Computed values

Q: What does r²SCAN+rVV10 give for a periodic (110) heterostructure of alternating B1-phase MgO and BeO layers (alternating 2 and 2 cation planes, zero stress) (remark: not checked against measurements; the rock-salt cell is probably only metastable)?
A: The energy relative to 0.5 rock-salt MgO + 0.5 wurtzite BeO is 431.3 meV per formula unit.